Computed values

| Compound | Space group | Theory | Result |
|---|---|---|---|
| La2Cu3AgGa4 | P-4m2, no. 115 | r²SCAN | lightness in the CIE L*a*b* color space 79; colour parameter a* 1; yellowness (b*) 5; metric chroma C*_ab 5 |
| K2NaAsCl6 | R-3, no. 148 | r2SCAN + SOC | valence-band spin splitting 0.00 meV; coefficient α of the SOC-induced valence-band spin splitting 0.00 eV Å; conduction-band spin splitting Δ_c 0.00 meV; spin-splitting parameter α of the conduction band 0.00 eV Å |
| Mg3Ag | P63cm, no. 185 | r²SCAN | hyperbolic window width 0.00 eV; mean interband ε″ (800–2500 nm) 37 |
| Sr4InS5 | I4, no. 79 | r2SCAN+rVV10 | In NQCC (absolute value) 14.3 MHz; highest In NQR frequency 2.38 MHz |